Computed values

We ran HSE06-D3(BJ)//r2SCAN+rVV10 with a CCSD(T) cluster correction on the etch step (*O)3Si(OH) + H2O(g) → (*O)2Si(OH)2 + *OH (H2O breaking the Si-O back bond, with a neighbouring group of the surface as the proton's relay) on α-quartz SiO2(10-10) surface with 7.6 vicinal Si-OH groups per nm² (1.31 nm² slab model) (remark: not checked against measurements) and found that its reactant adsorption energy (negative if bound) is -0.61 eV and its ΔE_rxn from isolated reactants to product is 1.49 eV.
We ran r2SCAN+rVV10 on the reaction O-H* + Ni(acac)2 → O-Ni(acac)* + Hacac (first ligand exchange) on hydroxylated α-Al2O3(0001) surface (15.3 bridging OH nm⁻²) (lateral cell area of 1.37 nm²) (remark: not checked against measurements; a structure isn't fully relaxed) and found that its adsorption energy before reaction (negative if bound) is -1.64 eV.
When the etch step (*Si)2(*SiH)Si• + NF3(g) → (*Si)2(*SiH)SiF + NF2(g) (the dangling bond taking F from NF3) on hydrogen-passivated Si(100)-2×1 surface with one hydrogen atom on each dimer atom (1.18 nm² slab model) is calculated with HSE06-D3(BJ)//r2SCAN+rVV10 (remark: not checked against measurements), the reactant adsorption energy (negative if bound) is -0.11 eV, the overall reaction energy (isolated reactants to isolated products) is -3.20 eV, the E(adsorbed products) − E(separated reactants) is -3.31 eV and the desorption energy of the gas-phase product is 0.11 eV.
When the ligand transfer F* + TiBr4 → Br* + TiFBr3, which hands Br to a top La atom (originally bonded to 9 F) on LaF3 (0001) surface (A = 1.33 nm² per surface cell) is calculated with RPBE//r2SCAN+rVV10 (remark: not checked against measurements), the adsorption energy before reaction (negative if bound) is 0.31 eV.
We ran RPBE//r2SCAN+rVV10 on the reaction N-Si(SiCl3)Cl2* + N2H4 → N-Si(SiCl3)Cl(NHNH2)* + HCl (co-reactant's ligand exchange; following N-H* + Si2Cl6 → N-Si(SiCl3)Cl2* + HCl; the grafted Si is bonded to one NH of the surface; SiCl3 = trichlorosilyl) on β-Si3N4(0001) with 6.0 NH2 and 6.0 NH per nm² (1.50 nm² cell) (remark: not checked against measurements) and found that its adsorption energy before reaction (negative if bound) is 0.06 eV, its reaction energy ΔE, separated reactants → separated products is 0.63 eV, its overall reaction energy at the best site found, separated reactants to separated products is 0.42 eV, its reaction energy to the adsorbed product state, referenced to the separated reactants, before desorption is 0.05 eV and its product desorption energy is 0.58 eV.
We ran rev-vdW-DF2//r2SCAN+rVV10 on the etch step (*Ge)(*GeH)2Ge(CH3) + HCl(g) → (*Ge)(*GeH)GeCl(CH3) + *GeH2 (HCl breaking the Ge-Ge chain bond) on Ge(110) surface with each topmost Ge atom bonded to one H atom (1.36 nm² slab model) (remark: not checked against measurements) and found that its reactant adsorption energy (negative if bound) is -0.16 eV, its ΔE_rxn from isolated reactants to product is 1.18 eV and its reaction energy from separated reactants to product at the most favorable site found is 0.97 eV.
When the etch step (*C)3Si• + HCl(g) → (*C)3SiCl + H(g) (the dangling bond taking Cl from HCl) on 4H-SiC(0001) with a single hydrogen atom chemisorbed on each first-layer Si atom (0.98 nm² slab model) is calculated with r2SCAN+rVV10 (remark: not checked against measurements; on the hexagonally stacked one of this polytype's two terraces), the reactant adsorption energy (negative if bound) is -0.13 eV, the overall reaction energy (isolated reactants to isolated products) is -0.27 eV, the E(adsorbed products) − E(separated reactants) is -0.30 eV and the desorption energy of the gas-phase product is 0.02 eV.
We ran HSE06-D3(BJ)//r2SCAN+rVV10 on the ligand transfer O* + BF3 → O-BF2* + F*, which hands F to a top Zr atom (originally bonded to 6 O) on ZrO2(-111) (monoclinic phase, bare surface) (A = 1.33 nm² per surface cell) (remark: not checked against measurements) and found that its adsorption energy before reaction (negative if bound) is -2.37 eV.
When the reaction O-H* + AlMe3 → O-AlMe2* + CH4 (first ligand exchange) on hydroxylated monoclinic HfO2(-111) with 2.3 terminal OH, 2.3 bridging OH and 2.3 H2O per nm² (lateral cell area of 1.31 nm²) is calculated with r2SCAN+rVV10 (remark: not checked against measurements; other bonds change too), the adsorption energy before reaction (negative if bound) is -1.66 eV.
We ran ωB97M-V//r2SCAN+rVV10 on the ligand transfer F* + HI → I* + HF, which hands I to a top Al atom (originally bonded to 6 F) on α-AlF3(01-12) at its sixfold site (1.92 nm² cell) (remark: not checked against measurements) and found that its adsorption energy before reaction (negative if bound) is -0.80 eV, its overall reaction energy, separated reactants to separated products is 0.45 eV, its reaction energy to the adsorbed products, referenced to the separated reactants, excluding desorption is -1.02 eV and its E_des of the gaseous product is 1.47 eV.
When the ligand transfer F* + Hacac → acac* + HF, which hands acac to a top Sn atom (originally bonded to 6 F) on SnF4(001) (1.65 nm² cell) is calculated with r2SCAN+rVV10 (remark: not checked against measurements), the adsorption energy before reaction (negative if bound) is -1.55 eV and the overall reaction energy, separated reactants to separated products is -0.60 eV.